| compound | system | functional | remark | log₁₀ of the reaction probability per gas-surface collision at 300 °C, without blocking by the layer |
|---|---|---|---|---|
| the reaction RuCl2(CO)3* → RuCl(CO)3* + Cl* on Ru(0001) precovered with 7.9 NH per nm² | 1.02 nm² cell | harmonic transition-state theory on rev-vdW-DF2 | this method missed its lab check on clean surfaces' barriers; the barrier may be too high, as the path starts above the reactants' lowest state; the layer rearranges into a higher form than its reference, and a lower one may exist; may be too fast, as any rise to the separated fragments isn't counted | 0.0 |
| dissociation of adsorbed (CH3)3CNH2 into adsorbed (CH3)3CNH and H on CH2CHCHCH2-precovered Mo(110) (1.8 CH2CHCHCH2 per nm²) | supercell area of 1.12 nm² | harmonic transition-state theory on rev-vdW-DF2 | this method missed its lab check on clean surfaces' barriers; the layer has a lower arrangement that the search missed; any barrier to entering the layer is left out; may be too fast, as any rise to the separated fragments isn't counted | 0.0 |
| splitting of surface-bound NH3 into surface-bound NH2 and H on the iridium (111) surface already carrying 1.9 cyclopentadienyl ligands per square nanometer | supercell area of 1.61 nm² | harmonic transition-state theory on RPBE//rev-vdW-DF2 | the layer has a lower arrangement that the search missed; any barrier to entering the layer is left out | -10.0 |
| dissociation of adsorbed RhF6 into adsorbed RhF5 and F on NH-precovered Rh(111) (6.0 NH per nm²) | supercell area of 1.01 nm² | harmonic transition-state theory on r2SCAN+rVV10//rev-vdW-DF2 | the same calculation in rev-vdW-DF2 missed its lab check on clean surfaces' barriers; the layer rearranges into a higher form than its reference, and a lower one may exist; any barrier to entering the layer is left out; the slab's lower magnetic state isn't used; may be too fast, as any rise to the separated fragments isn't counted | 0.0 |